Simulation summary

With PBEsol, we obtain for trigonal CsKHfF6 (space group P3m1, #156) (-1.2% isotropic strain within the (0001) plane) a cell parameter a of 6.093 angstrom, a unit-cell parameter c of 4.901 angstrom, a mass density of 4.895 g/cm3, an avg. NN distance rNN of 2.190 angstrom, a min. Cs–1NN distance of 2.992 angstrom and a first-shell Cs bond distance (max.) of 3.176 angstrom. Calculations on a sheet of WReS4 with PBEsol yield an avg. NN distance rNN of 2.375 angstrom, a vertical height h between the lowest and highest atoms of 3.276 angstrom, a cell parameter a of 5.381 angstrom, a cell length b of 6.296 angstrom and an average W-site bond length (6 nearest neighbors) of 2.411 angstrom. With r2SCAN, we obtain for orthorhombic CdHgSSe (space group Pmm2, #25) (+3.6% isotropic strain within the (001) plane) a cell parameter a of 4.428 angstrom, a cell length b of 4.434 angstrom, a unit-cell parameter c of 5.672 angstrom, a mass density of 6.322 g/cm3, an avg. NN distance rNN of 2.606 angstrom and a min. S–1NN distance of 2.577 angstrom. Calculations on trigonal Sn5Ge11 (space group P3m1, #156) (pressure: 2 GPa) with revPBE+D3(BJ) yield an average volume per atom of 25 Å³/atom. With GFN1-xTB (tight binding), we obtain for Si3Ge2Sn (space group P3m1) (-0.5% biaxial strain in the (0001) plane) an average volume per atom of 24 Å³/atom. Calculations on orthorhombic AuNi3 (space group Pmmm, #47) with PET-OMat-S (machine-learned potential) (remark: without LO-TO splitting) yield a highest-frequency Γ mode without LO–TO splitting of 251 cm⁻¹. With LDA, we obtain for chalcopyrite silver aluminum telluride (+2.25% isotropic strain within the (001) plane) a hole eff. mass (directional harmonic avg.) of 0.204 mₑ. With PBE, we obtain for AuCu I (+2% isotropic strain within the (001) plane) a lowest ω_opt(Γ) (< 0 if imaginary) of 149.5 cm⁻¹.